First-principles data

According to HSE03, a 2D sheet of SnMoSe$_3$Te (remark: doubtful: this k-mesh is coarse for a metal) has a work function Φ of 5.56 eV.
According to LDA, a 2D sheet of In2SSeTe (remark: doubtful) has a work function Φ of 5.86 eV.